Calculated properties

Task: estimate the r2SCAN shifted to the HSE06 gap result for LiAlF4 [C2/c].
Answer: direct-transition absorption onset at α = 1 × 10⁴ cm⁻¹ 10.46 eV, calculated absorption onset energy minus bandgap 0.51 eV, direct-transition absorption onset at α = 10 × 10⁴ cm⁻¹ 10.82 eV, direct absorption coefficient at 589 nm 0.00 per μm and ideal PCE at 0.5 μm absorber thickness (direct transitions only) 0.0 %

Q: What does r2SCAN give for AgAu6Sn2 [C2/m]?
A: The imaginary part of the dielectric constant due to interband transitions at 0.5 eV is 111, the imaginary part of the dielectric constant due to interband transitions at 0.75 eV is 71, the imaginary part of the dielectric constant due to interband transitions at 1 eV is 52, the imaginary part of the dielectric constant due to interband transitions at 1.25 eV is 36, the imaginary part of the dielectric constant due to interband transitions at 1.5 eV is 26 and the imaginary part of the dielectric constant due to interband transitions at 2 eV is 18.

Q: What does r2SCAN give for TaNbO$_{2}$N$_{2}$ [C2/m, No. 12]?
A: The bulk modulus K is 220 GPa.

Task: estimate the r2SCAN result for MgFe$_{22}$B$_{6}$ [Fm$\bar{3}$m, No. 225].
Answer: local magnetic moment on Mg -0.11 Bohr magnetons and local magnetic moment on B -0.22 Bohr magnetons

Q: What does r2SCAN+U+rVV10 give for C$_{4}$H$_{16}$Mn$_{2}$N$_{2}$O$_{14}$P$_{2}$ [P2$_{1}$/c, No. 14]?
A: The electron DOS effective mass is 8.8 m0, the 300 K effective density of conduction-band states N$_{C}$ is 6.5e+20 per cm³, the separation between the lowest conduction band and the next one of the same spin is 0.00 eV, the m*$_{DOS}$,h is 24 m0, the N$_{v}$ at 300 K is 2.9e+21 per cm³ and the spacing between the uppermost valence band and the next one of like spin is 0.00 eV.

Task: estimate the r2SCAN+rVV10 result for Nb$_{2}$NiSe$_{4}$S$_{2}$ [C2/m, No. 12].
Answer: Nb NQCC (absolute value) 29.9 MHz, highest Nb NQR frequency 4.69 MHz, V$_{zz}$(S) -6.55 ×10²¹ V/m², asymmetry parameter of the electric field gradient at S 0.81, S NQCC (absolute value) 11.0 MHz and highest S NQR frequency 6.07 MHz

Task: estimate the r2SCAN+rVV10 result for La$_{4}$P$_{2}$TeS [P2/m, No. 10].
Answer: plasma energy 3.50 eV, root-mean-square Fermi velocity 5.70 ×10⁵ m/s, ρλ 24.1 ×10⁻¹⁶ Ω m², min. plasma freq. 3.21 eV, maximum plasma frequency 3.69 eV and ρλ product along the best axis 22.1 ×10⁻¹⁶ Ω m²

Task: estimate the r2SCAN shifted to the HSE06 gap result for Fr$_{2}$MgF$_{4}$ [I4/mmm, No. 139].
Answer: refractive index extrapolated to infinite wavelength 1.58, ε$_{∞}$ 2.51, n(589 nm) 1.60, birefringence in the long-wavelength limit 0.001, birefringence Δn at 589 nm 0.001 and Abbe number (ν$_{d}$) 78

Task: estimate the r2SCAN+rVV10 result for C$_{20}$H$_{10}$Cl$_{2}$N$_{2}$ [C2/c, No. 15].
Answer: average Bader volume of C 9.8 Å³, average Bader volume of H 6.3 Å³, average Bader volume of N 15.1 Å³ and average Bader volume of Cl 29.5 Å³

Q: What does r2SCAN give for Ca$_{2}$Sc$_{4}$As$_{3}$O$_{2}$ [I4/mmm, No. 139]?
A: The average volume per atom is 18.8 A^3/atom.

Task: estimate the r2SCAN shifted to the HSE06 gap result for NaRaY(BO$_{3}$)$_{2}$ [R$\bar{3}$, No. 148].
Answer: n(E ⊥ c) at 589 nm 1.73 and refractive index at 589 nm for light polarized along c 1.69

Task: estimate the r2SCAN+rVV10 result for C$_{30}$H$_{22}$N$_{2}$S$_{6}$ [P$\bar{1}$, No. 2].
Answer: shortest C–H bond length 1.08 angstrom, shortest C–N bond length 1.36 angstrom, C–C nearest-neighbor distance 1.37 angstrom and shortest C–S bond length 1.65 angstrom

Q: What does r2SCAN give for Ag$_{4}$Al$_{3}$ [Cm, No. 8]?
A: The real part of the dielectric function at 633 nm is -20 and the ε$_{2}$ at 633 nm is 19.

Q: What does r2SCAN+rVV10 give for NaTlSn$_{2}$F$_{6}$ [R3, No. 146]?
A: The m$_{e}$* in the ab plane is 0.83 m0 and the conduction-band effective mass along c is 3.1 m0.

Q: What does r2SCAN give for Cr$_{5}$Te$_{6}$Se$_{2}$ [C2/m, No. 12]?
A: The local magnetic moment on Se is -0.18 Bohr magnetons.

Task: estimate the r2SCAN result for YRh2IrC [P4/mmm].
Answer: cohesive energy with SOC 6.18 eV/atom